Computed values

Within r2SCAN + SOC, Zn2SnSiAs4 in I-4 (remark: The undoped crystal's own electrons and holes change the coefficient by 10 μV/K or more up to 10¹⁸ per cm³ at 900 K, and the second set's often at heavier doping and lower temperature too. Those values hang on the gap, and on giving electrons and holes the same relaxation time. r2SCAN usually makes a gap too narrow. HSE06 gives these bands a gap of 1.31 eV) is found to have a Seebeck coefficient along a at zero doping and T = 600 K of -531 μV/K, a Seebeck coefficient along a at zero doping and T = 900 K of -322 μV/K, an intrinsic c-axis thermopower at 600 K of -432 μV/K and an intrinsic c-axis thermopower at 900 K of -228 μV/K.
sodium silicide (NaSi) in C2/c was studied in HSE06 + SOC, where its undoped Seebeck coefficient at 900 K equals -318 μV/K.
potassium monophosphide (KP) in P2_12_12_1 was studied in r2SCAN + SOC, where its Seebeck coefficient along a at zero doping and T = 900 K equals -273 μV/K, its undoped thermopower at 900 K with ∇T along b equals -166 μV/K and its intrinsic c-axis thermopower at 900 K equals -730 μV/K.
PtN2 in Pa-3 was studied in r2SCAN + SOC, where its undoped Seebeck coefficient at 900 K equals 381 μV/K.
Within HSE06 + SOC, LaAg2BiS4 in P2/m is found to have a Seebeck coefficient S of the undoped material in its most conductive direction at 600 K of -364 μV/K, a Seebeck coefficient S of the undoped material in its most conductive direction at 900 K of -184 μV/K, a zero-doping Seebeck coefficient at 600 K in the second most conductive principal direction of 563 μV/K, a zero-doping Seebeck coefficient at 900 K in the second most conductive principal direction of 426 μV/K, an intrinsic thermopower along the third most conductive direction at 600 K of 419 μV/K and an intrinsic thermopower along the third most conductive direction at 900 K of 387 μV/K.
BaAg2SnSe3S in P1 was studied in r2SCAN + SOC (remark: The undoped crystal's own electrons and holes change the coefficient by 10 μV/K or more up to 10¹⁸ per cm³ at 600 K and up to 10¹⁹ at 900 K, and the second set's often at heavier doping and lower temperature too. Those values hang on the gap, and on giving electrons and holes the same relaxation time. r2SCAN usually makes a gap too narrow. HSE06 gives these bands a gap of 0.98 eV), where its intrinsic thermopower along the third most conductive direction at room temperature equals -204 μV/K, its intrinsic thermopower along the third most conductive direction at 600 K equals -110 μV/K and its intrinsic thermopower along the third most conductive direction at 900 K equals -58 μV/K.
Within r2SCAN + SOC, CaAuScSe3 in P21/m (remark: The undoped crystal's own electrons and holes change the coefficient by 10 μV/K or more up to 10¹⁹ per cm³ at 300 K, up to 10²⁰ at 600 K and up to 10²⁰ at 900 K, and the second set's often at heavier doping and lower temperature too. Those values hang on the gap, and on giving electrons and holes the same relaxation time. r2SCAN usually makes a gap too narrow. HSE06 gives these bands a gap of 0.18 eV) is found to have an intrinsic thermopower along the third most conductive direction at room temperature of -44 μV/K, an intrinsic thermopower along the third most conductive direction at 600 K of -39 μV/K and an intrinsic thermopower along the third most conductive direction at 900 K of -47 μV/K.
Within r2SCAN + SOC, Ag2Ga2Te3S in C2 (remark: The undoped crystal's own electrons and holes change the coefficient by 10 μV/K or more up to 10¹⁸ per cm³ at 900 K, and the second set's often at heavier doping and lower temperature too. Those values hang on the gap, and on giving electrons and holes the same relaxation time. r2SCAN usually makes a gap too narrow. HSE06 gives these bands a gap of 1.32 eV) is found to have an undoped Seebeck coefficient at 600 K of -485 μV/K and an undoped Seebeck coefficient at 900 K of -345 μV/K.